1. AgHoS₂ (P4₃2₁2, tetragonal): DFT (r2SCAN) energy separation between the two highest valence bands 0.00 eV